Simulation summary

r2SCAN+rVV10 run on trigonal TiBiI (#156), under an applied pressure of 1 GPa finished: computed band-gap energy = 0.00 eV